DFT results

| compound | case | theory | remark | (+1/0) charge transition level above the VBM of amorphous ZrO2 [eV] | E_CBM(a-ZrO2) − ε(+1/0) [eV] | (+1/0) charge transition level above the VBM of amorphous Al2O3 [eV] | E_CBM(a-Al2O3) − ε(+1/0) [eV] | (-1/-2) charge transition level above the VBM of amorphous ZrO2 [eV] | E_CBM(a-ZrO2) − ε(-1/-2) [eV] |
|---|---|---|---|---|---|---|---|---|---|
| oxygen interstitial close to the amorphous ZrO2/amorphous Al2O3 interface | 4.3 Å into the amorphous ZrO2 from interface 1, bonded to 1 O + 2 Zr at charge +2, bonded to 3 Zr at charge -2 | HSE06 | one site in one model; a metastable level; its depth differs with its charge; this method missed its lab check | 1.02 | 4.04 | 1.05 | 4.39 | 1.54 | 3.52 |